Computed values

At the LAK on r2SCAN geometries level, an O atom (bonded to 3 In and 1 Zn; to 2 In, 1 Ga and 1 Zn without the defect; 2.38 Å from the defect) at an O vacancy holding two H (charge +2; as one H on metal and a hydroxyl; the missing O was bonded to 3 Zn; nearest metals Zn at 1.8 Å, Zn at 2.2 Å, Zn at 2.5 Å, Zn at 3.2 Å and In at 3.7 Å) in a-InGaZnO4 model prepared by cooling at 270 K/ps (remark: such values missed their lab check; a learned potential made the glass) shows a ¹⁷O quadrupole coupling constant (C_Q) of 3.72 MHz.